When LaAgSn (Pnma, No. 62) is calculated with r2SCAN, the absorption of a small sphere in water (400 to 700 nm) is 16 μm²/μm³ and the absorption of a small sphere in water (700 to 1350 nm) is 4.2 μm²/μm³.
We ran r2SCAN+rVV10 shifted to the HSE06 gap on Li4PmHo3Te8 (R-3m) and found that its refractive index at long wavelengths is 2.78, its electronic permittivity is 7.75, its refractive index at 589 nm is 3.19, its birefringence at long wavelengths is 0.136, its birefringence at 589 nm is 0.275 and its onset of direct absorption at 1 per μm is 2.74 eV.
We ran r2SCAN shifted to the HSE06 gap on Rb$_2$NpF$_6$ (P-31m, No. 162) and found that its refractive index at long wavelengths is 1.42, its electronic permittivity is 2.02, its refractive index at 589 nm is 1.43, its birefringence at long wavelengths is 0.012, its birefringence at 589 nm is 0.013 and its Abbe number is 83.
When SrCaPd$_2$Sn$_4$ (Amm2, No. 38) is calculated with r2SCAN, the interband ε2 (3 eV) is 14 and the interband ε2 (5 eV) is 6.0.
When NaCuHfSeS$_2$ (Cmcm, No. 63) is calculated with r2SCAN shifted to the HSE06 gap, the refractive index at 589 nm (along a) is 2.97, the refractive index at 589 nm (along b) is 2.80 and the refractive index at 589 nm (along c) is 3.36.
When Ti$_2$Ni$_2$InBi (I-42d, No. 122) is calculated with r2SCAN, the bulk modulus is 124 GPa.
When CsSmCdSe$_3$ (Cmcm, No. 63) is calculated with r2SCAN+rVV10, the hole mass (along a) is 0.37 m_e, the hole mass (along c) is 2.2 m_e and the hole mass (along b) is 2.8 m_e.
When HfNiCu (I4mm) is calculated with r2SCAN, the width of hyperbolic range is 0.00 eV and the mean interband ε2 from 800 to 2500 nm is 13.
When C$_3$H$_{10}$N$_2$O$_3$ (P2$_1$/c, No. 14) is calculated with r2SCAN+rVV10 shifted to the HSE06 gap, the onset of direct absorption at 1 per μm is 7.06 eV, the calculated onset above band gap is 0.31 eV, the onset of direct absorption at 10 per μm is 7.56 eV, the direct absorption at 589 nm is 0.00 per μm and the efficiency of an ideal solar cell 0.5 μm thick by direct absorption is 0.0 %.
When Ba$_3$SrMg$_3$ (Cmmm, No. 65) is calculated with r2SCAN, the volume is 45.9 Å³/atom.
We ran r2SCAN on Ba$_2$Zn$_4$In$_3$Ge (P-4m2, No. 115) and found that its shear modulus is 19.1 GPa, its Young's modulus is 50.6 GPa, its Poisson ratio is 0.32, its density is 6.41 g/cm³, its hydrostatic bulk modulus is 47.5 GPa and its universal anisotropy index is 0.11.
When Ca$_8$AsP$_3$Br$_4$ (R-3m, No. 166) is calculated with r2SCAN+rVV10, the electrons per atom (filled shells, As 4s) is 1.8, the band centre from the valence band top (filled shells, As 4s) is -9.02 eV, the electrons per atom (filled shells, As 4p) is 5.0, the band centre from the valence band top (filled shells, As 4p) is -0.78 eV, the electrons per atom (filled shells, P 3p) is 5.0 and the band centre from the valence band top (filled shells, P 3p) is -0.90 eV.
When La12Co2Ir5 (C2/m) is calculated with r2SCAN, the states at the Fermi level is 0.80 per eV per atom.
We ran r2SCAN on Ca2Au2ZnIn3 (Cm) and found that its interband ε2 (0.5 eV) is 39, its interband ε2 (0.75 eV) is 38, its interband ε2 (1 eV) is 32, its interband ε2 (1.25 eV) is 27, its interband ε2 (1.5 eV) is 24 and its interband ε2 (2 eV) is 20.
When Na$_9$GdSi$_4$S$_{12}$ (C2, No. 5) is calculated with r2SCAN, the mean Bader charge (Na) is 0.87 e, the mean Bader charge (Gd) is 1.98 e, the mean Bader charge (Si) is 2.01 e and the mean Bader charge (S) is -1.48 e.
When AuSbO4 (C2/c) is calculated with r2SCAN, the bulk modulus is 40 GPa.
When RhS$_2$ (Pa-3, No. 205) is calculated with r2SCAN, the largest spin moment within a sphere is 0.35 μB.
When Sc$_5$CSe$_4$ (I4/mmm, No. 139) is calculated with r2SCAN, the mean Bader charge (Sc) is 1.62 e, the mean Bader charge (C) is -2.20 e and the mean Bader charge (Se) is -1.48 e.
When Au$_5$ZnIn (Cmcm, No. 63) is calculated with r2SCAN, the electrons per atom (filled shells, In 5p) is 2.5 and the band centre from the Fermi level (filled shells, In 5p) is -4.03 eV.
When EuIr$_3$Ge$_7$ (R-3c, No. 167) is calculated with r2SCAN, the states at the Fermi level per eV per atom of its element (Eu 5d) is 0.081, the states at the Fermi level per eV per atom of its element (Eu 4f) is 2.01, the states at the Fermi level per eV per atom of its element (Ir 5d) is 0.17, the states at the Fermi level per eV per atom of its element (Ge 4s) is 0.021 and the states at the Fermi level per eV per atom of its element (Ge 4p) is 0.10.
When Y$_3$Co$_2$ (Pnnm, No. 58) is calculated with r2SCAN, the net moment is 0.12 μB/atom.
We ran r2SCAN+rVV10 on KAgPuSe$_3$ (Cmcm, No. 63) and found that its sizes of spin moments (with spin-orbit coupling, Pu) is 4.07 μB.
When h-BN (P63/mmc) is calculated with r2SCAN+rVV10, the mean Bader basin volume (B) is 1.9 Å³ and the mean Bader basin volume (N) is 15.9 Å³.
When Nb$_2$P (Pmma, No. 51) is calculated with r2SCAN, the states at the Fermi level is 0.41 per eV per atom.
When RbHoSnI$_6$ (P312, No. 149) is calculated with r2SCAN+rVV10, the nearest neighbours (Ho–I) is 3.01 Å, the nearest neighbours (Sn–I) is 3.16 Å and the nearest neighbours (Rb–I) is 3.58 Å.
When ordered Mg$_{0.5}$Cd$_{0.5}$Te (R3m, No. 160) is calculated with r2SCAN+rVV10, the bulk modulus is 40 GPa.
When Y$_2$Pd$_3$PtAl$_4$ (P-4m2, No. 115) is calculated with r2SCAN, the states at the Fermi level is 0.66 per eV per atom.
We ran HSE06 on delta-Tm$_2$S$_3$ (P2$_1$/m, No. 11) (remark: 4f levels left out) and found that its calculated least direct gap is 2.30 eV.
We ran r2SCAN on ordered Hf$_{0.5}$Zr$_{0.125}$Ti$_{0.375}$ (Pmm2, No. 25) and found that its nearest neighbours (Ti–Ti) is 2.75 Å, its nearest neighbours (Zr–Ti) is 2.80 Å, its nearest neighbours (Hf–Ti) is 2.88 Å and its nearest neighbours (Hf–Zr) is 3.04 Å.
We ran r2SCAN+U+rVV10 on RbTl$_2$MnI$_6$ (P1, No. 1) and found that its net moment is 0.40 μB/atom.
We ran r2SCAN+rVV10 on Na$_5$BiTe$_4$ (Immm, No. 71) and found that its electron density of states mass is 0.89 m_e, its effective density of conduction states at 300 K is 2.1e+19 per cm³, its distance to the next conduction band is 0.81 eV, its hole mass is 0.40 m_e, its hole density of states mass is 1.6 m_e and its effective density of valence states at 300 K is 5e+19 per cm³.
We ran r2SCAN+U+rVV10 on K$_3$Na$_3$VI$_8$ (R-3m, No. 166) and found that its site moments (V) is 2.74 μB.